Calculated properties

wurtzite InN in P63mc by GGA-PBE -> a-axis length 3.573 Å, c 5.777 Å, ρ_calc 6.699 g/cm³, mean nearest-neighbour (NN) spacing 2.179 Å, average distance from In to its 4 nearest neighbors 2.181 Å [lab value: a = 3.533, c = 5.693 Å (300 K), density 6.81 g/cm³ (298 K)]
Bi4V4O15Cl in P1 by r²SCAN -> a-axis length 6.931 Å, lattice parameter b 7.114 Å, c 7.389 Å